Calculated properties

HSE06 predicts that As substituting for N adjacent to B substituting for Ga in gallium nitride (GaN) (remark: As_N–B_Ga(+4) may not be converged) has a net magnetic moment of the defect with charge +4 of 0 μB. HSE06 gives C on N's site next to Sc on Al's site in wurtzite AlN in P63mc a net magnetic moment of the defect with charge +3 of 0 μB, a net magnetic moment of the defect with charge 0 of 1 μB and a net magnetic moment of the defect with charge -1 of 0 μB. HSE06 gives Mg substituting for Zn adjacent to an O vacancy defect in zinc oxide (ZnO) a net magnetic moment of the defect with charge +2 of 0 μB and a net magnetic moment of the defect with charge 0 of 0 μB. HSE06 predicts that an Au substitutional adjacent to a N substitutional in Si has a net magnetic moment of the defect with charge +1 of 1 μB and a net magnetic moment of the defect with charge -1 of 1 μB.